Calculated properties

At the r2SCAN level, a two-dimensional structure of ordered PbS₀.₅Se₀.₅ (+1% in-plane uniaxial strain perpendicular to the shortest lattice vector) (remark: doubtful) shows an ionization potential of 4.55 eV.
At the PBE level, a two-dimensional structure of HfSTe (isotropic in-plane strain of +2.4%) shows an ionization potential of 4.88 eV.